{"formula": "GdBN2", "sg": "R-3m", "xc": "PBE", "highest magnetic moment on any atom [μ_B]": 6.82, "spontaneous magnetization [T]": 0.00, "energy advantage of parallel spin alignment over the best alternative arrangement [meV per magnetic atom]": -6}
{"formula": "RbNaVSe3", "sg": "C2/c", "xc": "HSE06", "computed smallest direct gap [eV]": 1.62}
{"formula": "NaTlSeS2", "sg": "Cmc21", "xc": "HSE06", "computed smallest direct gap [eV]": 1.23}
{"formula": "Be3H4F2", "sg": "P1", "xc": "r²SCAN", "ΔHf [eV atom⁻¹]": -1.17}